Simulation summary

## boron monoarsenide [No. 216], sheared along [110] on (001), cell otherwise free to relax
RPBE results
remark: not checked against measurements
engineering shear strain γ at the ideal shear strength: 24.5 %

## strontium difluoride [No. 225], fluorite phase, (111)[11-2] shear deformation with the remaining strain components free to relax
DFT-PBEsol results
remark: not checked against measurements; in r2SCAN an instability sets in before the peak
engineering shear strain γ at the ideal shear strength: 28 %

## boron nitride [No. 186], WZ, (0001)[2-1-10] shear loading, other σij = 0
DFT-r2SCAN results
remark: not checked against measurements
engineering shear strain γ at the ideal shear strength: 28 %

## Ga2O3 [R-3c], corundum-type structure, in shear on (0001) along [1-100], other stresses relaxed
RPBE results
remark: not checked against measurements
engineering shear strain γ at the ideal shear strength: 17.5 %

## TiSi2 [Cmcm], C49 structure, axes a < c < b, in shear on (010) along [100], other stresses relaxed
DFT-PBEsol results
remark: not checked against measurements; in r2SCAN an instability sets in before the peak
engineering shear strain γ at the ideal shear strength: 22.8 %

## aluminium antimonide [No. 216], sheared along [11-2] on (111), cell otherwise free to relax
DFT-PBEsol results
remark: not checked against measurements
engineering shear strain γ at the ideal shear strength: 24.5 %

## molybdenum hemicarbide [No. 60], ζ-Fe2N structure, a < c < b, shear along [001] on (100), remaining stresses relaxed to zero
RPBE results
remark: not checked against measurements
engineering shear strain γ at the ideal shear strength: 17.5 %

## trinickel aluminide [No. 221], L1₂, sheared along [1-10] on (111), normal and other shear stresses relaxed
DFT-PBEsol results
remark: not checked against measurements
engineering shear strain γ at the ideal shear strength: 16.2 %

## indium monophosphide [No. 186], WZ, (0001)[2-1-10] shear loading, other σij = 0
DFT-r2SCAN results
remark: not checked against measurements
engineering shear strain γ at the ideal shear strength: 31.5 %

## dipalladium silicide [No. 189], Fe2P prototype, fully relaxed shear in the (01-10)[0001] slip system
DFT-PBEsol results
remark: not checked against measurements; in r2SCAN an instability sets in before the peak
engineering shear strain γ at the ideal shear strength: 15.8 %